{"compound": "tetragonal ScMnRuSi₂", "space_group": "I4̄m2, #119", "method": "DFT-r2SCAN", "formation energy per atom [eV atom⁻¹]": -0.76}